- O-covered Mo(110) (0.50 ML, threefold sites, 2×1), surface Mo atom (bonded to O and 10 Mo, and to O of the adsorbate; 1.1 Å below the adsorbate-free surface's top heavy atom; one of 3 alike) beside reacted RuO4 (split into O3Ru (on Mo) and O (on Mo)), coverage 0.89 per nm²: r2SCAN on r2SCAN+rVV10 geometries (remark: other products may be lower) ground-state Bader charge of Mo 0.71 e, Q_Bader of Mo (final state, incl. core-hole charge) 0.25 e, initial-state Mo 3d5/2 CLS range over like atoms (max − min) 0.14 eV
- molybdenite (MoS₂) (No. 194), P(S)-V(S) complex, 2H polytype, at the measured lattice, charge -1, atom: Mo with 4 S at 2.37 to 2.39 Å and 1 P at 2.40 Å, 2.4 Å from the defect: DFT-r2SCAN ground-state Bader charge of Mo 1.00 e, Δq_Bader(Mo) relative to the pristine bulk -0.24 e
- Mo on Ni's site in amorphous Ni50Zr50, mean over sites: DFT-r2SCAN (remark: a learned potential made the glass) Mo Bader charge -1.50 e, volume of the Bader basin of Mo 23.8 Å3, magnetic moment of Mo 0.0 Bohr magnetons, minimum interatomic distance to Mo 2.50 angstrom
- Mo (single atom) / free-standing pristine 1L 1T-SnS₂, where it lands: r2SCAN+rVV10 Mo Bader charge 1.10 e, minimum Mo–S distance 2.31 angstrom, minimum Mo–Sn distance 2.62 angstrom
- molybdenum interstitial in amorphous Zn₂SiO₄, charge +3, mean over cells: DFT-r2SCAN (remark: a learned potential made the glass; a saddle is unconfirmed) Bader charge of Mo at the transition state of migration 1.83 e, total magnetic moment at the transition state of migration 3 Bohr magnetons, first-neighbor distance of Mo at the saddle point for migration 1.94 angstrom, E_strain of the glass (transition state of migration) 7.61 eV